Simulation summary

| Compound | Space group | System | Method | Remark | Result | measured |
|---|---|---|---|---|---|---|
| CuLa2O6Tl | P2_1/c, monoclinic | - | r²SCAN | - | volume per atom 13.5 Å3/atom | - |
| KFeMo2O8 | P-3m1 | - | r²SCAN | - | volumetric mass density 3.49 g/cm3; cohesive energy Ec 5.37 eV per atom | KFeMo2O8 (P-3c1): density = 3.36 g/cm³ (directly measured density) |
| YIr2BeB2 | Cmmm | - | r²SCAN | - | net magnetization 0.00 Bohr magnetons per atom | - |
| MnO5Sr4 | R-3m, rhombohedral | - | r2SCAN+U | the magnetic order is undecided | net magnetization 0.50 Bohr magnetons per atom | - |
| Ni4O5Sr | R-3m, rhombohedral | transition: Néel | r2SCAN linear response | - | Curie-Weiss temperature from linear response -321 K; magnon band width W_mag (linear-response method) 177 meV; magnon velocity vm calculated by the linear-response method 38.5 km/s | - |
| Mg6Pb2Si | Immm, orthorhombic | - | r²SCAN | - | formation energy -0.17 eV per atom | - |
| Ta2NbN3 | P-62m | - | r²SCAN | - | net magnetization 0.00 Bohr magnetons per atom | - |
| AgF4Xe | P2_1/c, monoclinic | - | the learned potential PET-MAD, at its own relaxed structure and not DFT's | - | MLIP-relaxed volume 17.45 Å3/atom; MLFF-predicted E_form after MLFF relaxation -0.906 eV per atom; energy relative to competing phases from a machine-learning potential at its own optimized geometries 40 meV/atom | - |
| CaFe11O16 | Cm | - | r2SCAN+U | - | volume per atom 11.3 Å3/atom | - |
| AlC4Sc3 | Immm, orthorhombic | - | r²SCAN | - | bulk modulus B 172 GPa | - |
| hexagonal perovskite Ba5O15Ta4 | - | gap: G0W0, wavelength: 589, thickness: 500 | r2SCAN with independent particles and G0W0's gap, at long wavelengths | - | long-wavelength refractive index (IPA) 2.02; Δn(ω→0) in the IPA 0.075 | - |
| Mn7S2Cl10 | P2/m | - | r2SCAN+U+rVV10 | - | volume per atom 21.9 Å3/atom | - |
| FeO4Os | P2_1/c, monoclinic | - | r2SCAN+U | - | formation energy -1.42 eV per atom | - |
| CrMnO4 | Imma, orthorhombic | - | r2SCAN+U | the magnetic order is undecided | net magnetization 0.83 Bohr magnetons per atom | Mn0.5Cr0.5O2 (alloy, orthorhombically distorted rutile, CaCl2 type, Pnnm): saturation moment per atom = 0.107 μB |
| B6CeFeW | Imm2, orthorhombic | - | r²SCAN | - | net magnetization 0.00 Bohr magnetons per atom | - |
| A15 V3Si | Pm-3n | - | r²SCAN | - | maximum atomic magnetic moment μ_max 0.18 μ_B; net magnetization 0.17 T; modulus of the electron spin polarization P(EF) 32 %; E(lowest non-FM order) − E(FM) 3.6 meV per magnetic atom | - |
| KNbO2 | P6_3/mmc, hexagonal | - | HSE | - | net magnetization 0.00 Bohr magnetons per atom | - |
| PReW | Pnma, orthorhombic | - | r²SCAN | - | volume per atom 14.0 Å3/atom | - |
| CoNa2O8P2Sr | P2_1/c, monoclinic | element: Na | r²SCAN | - | energy relative to competing phases after complete removal of sodium 37 meV/atom | - |
| Al3PSe3 | C2221 | - | r²SCAN | - | volume per atom 23.6 Å3/atom | - |
| HgAs2 | P-3m1 | - | r2SCAN+D4 | - | volumetric mass density 7.09 g/cm3; energy above the lowest-energy combination of other phases 24 meV/atom | - |
| BiClFeS2 | Pnma, orthorhombic | - | r²SCAN | - | net magnetization 0.00 Bohr magnetons per atom | - |
| Ba5OTe4 | P4/nmm, tetragonal | - | r²SCAN | - | volume per atom 39.6 Å3/atom | - |
| AsIrTe | Pca2_1, orthorhombic | - | r²SCAN | - | volume per atom 19.9 Å3/atom | - |